At the DFT-LDA level, Nowotny–Juza CdLiP shows an energy of formation of -0.50 eV per atom.